DFT results

Formula; Case; Functional; Remark; Result
interstitial H in amorphous In-Ga-Zn oxide (In:Ga:Zn = 2:1:1); Fermi level at the conduction band minimum, against ½H2; HSE06; "a learned potential made the glass; not checked against measurements"; "standard deviation over samples of the formation energy at the most stable site, charge +1 0.15 eV; sample-to-sample spread (1σ) in the formation energy at the most stable site for charge -1, taking only the hydride form for charge -1 0.15 eV"
V_O defect in amorphous Ga-Zn oxide, Ga/Zn = 1/5; E_F at the CBM, referenced to ½O2; HISS; "a learned potential made the glass; not checked against measurements"; "standard deviation over samples of the formation energy at the most stable site, charge +2 0.35 eV; standard deviation over samples of the formation energy at the most stable site, charge 0 0.24 eV"